DFT results

rocksalt lutetium nitride / DFT (PBEsol) / mean density of states in a window of roughly ±0.2 eV centred on EF: 0.043 states/eV per atom
tetragonal ordered Ge0.25Si0.75 (space group P-4m2), +3.6% biaxial strain in the (100) plane / DFT (PBEsol) / ΔE vs. the undeformed cell: 31.04 meV per atom / average in-plane stress (σxx + σyy)/2 (tensile > 0): 6.406 GPa
Mn2SbO5 (space group P-1) / PBE+U / formation enthalpy: -1.74 eV per atom
rhombohedral ordered MgIn0.5Ga1.5O4 (space group R-3m) / SevenNet-l3i5 (machine-learned potential) / atomic volume: 11.4 A^3/atom
cubic InRh (space group Pm-3m), on the lattice of MgRh / MACE-MPA-0 (machine-learned potential) (remark: without LO-TO splitting) / highest optical phonon frequency at Γ: 209 1/cm
monoclinic LiTaO3 (lithium tantalate) (space group P2_1/c) / DFT (PBEsol) (remark: without LO-TO splitting) / highest optical phonon frequency at Γ: 920 1/cm
orthorhombic Al3P2As (space group Imm2), +2.4% biaxial strain in the (001) plane, other dimensions held / DFT-LDA / lowest optical-branch frequency at the BZ center (negative for an imaginary mode): 114.0 1/cm / average electronic part of the relative permittivity: 8.862
hexagonal In4O4SeS (space group P-6m2), -0.5% biaxial strain in the (0001) plane / r2SCAN meta-GGA / length of lattice vector a: 3.652 Å / unit-cell edge length c: 13.23 Å / volumetric mass density: 6.893 g/cc / mean nearest-neighbor separation: 2.312 Å / minimum first-shell distance around In: 2.184 Å / maximum distance from In to its first-shell neighbors: 2.289 Å
rhombohedral MoSeTe (space group R3m) / DFT-LDA (remark: without LO-TO splitting) / highest optical phonon frequency at Γ: 322 1/cm
MnFeAuAl (space group F-43m), on the lattice of MnFeNiAl / RPBE / net magnetization: 1.19 Bohr magnetons per atom
monoclinic Hf3VAlSi3 (space group Pm), +1.2% uniaxial strain along [010] / DFT (PBE) / mean density of states in a window of roughly ±0.2 eV centred on EF: 0.331 states/eV per atom
stannite-type copper cobalt tin selenide / DFT (PBE) / mean density of states in a window of roughly ±0.2 eV centred on EF: 0.442 states/eV per atom / spin polarisation near the Fermi level: -32.82 % / highest spin moment of any atom: 1.866 Bohr magnetons
orthorhombic ordered Sn0.25Ge0.75Se (space group Cmmm) / PET-OMat-S (machine-learned potential) / formation enthalpy: -0.25 eV per atom
TiMoN2 (space group P-6m2), on the lattice of ZrMoN2 / PET-OMAD-S (machine-learned potential) (remark: without LO-TO splitting) / highest optical phonon frequency at Γ: 503 1/cm
rhombohedral ordered InGa0.5Al0.5O3 (space group R3) / SevenNet-l3i5 (machine-learned potential) / bulk modulus B: 162 GPa
BaCaHf2O6 (space group P4/mmm) / PW91 / formation enthalpy: -3.42 eV per atom
tetragonal Ti5Co11 (space group P4mm) / DFT (PBEsol) / net magnetization: 0.41 Bohr magnetons per atom
tetragonal AuCuAl4 (space group I422), +2% uniaxial strain along [001] / DFT (PBE) / mean density of states in a window of roughly ±0.2 eV centred on EF: 0.354 states/eV per atom
InTiF4 (space group P-43m) / DFT (PBEsol) / formation enthalpy: -2.52 eV per atom
trigonal ordered Hg0.5Zn0.5Te (space group P3m1) / PET-MAD-S 1.6 (machine-learned potential) (remark: without LO-TO splitting) / highest optical phonon frequency at Γ: 173 1/cm
trigonal CaMg2PBi (space group P3m1), +1.2% biaxial strain in the (11-20) plane / MACE-MPA-0+D3(BJ) (machine-learned potential) / lowest optical-branch frequency at the BZ center (negative for an imaginary mode): 100.4 1/cm
tetragonal MnSn2 (manganese distannide) (space group I4/mcm), -0.75% biaxial strain in the (100) plane / PET-OMat-S (machine-learned potential) / ΔE vs. the undeformed cell: 1.350 meV per atom / average in-plane stress (σxx + σyy)/2 (tensile > 0): -1.536 GPa
NaLi3H4 (space group Pmmm), -1.5% biaxial strain in the (100) plane / DFT (PBE) / atomic volume: 9.4 A^3/atom
tetragonal YCoGe5 (space group P4/mmm) / DFT (PBEsol) / mean density of states in a window of roughly ±0.2 eV centred on EF: 0.590 states/eV per atom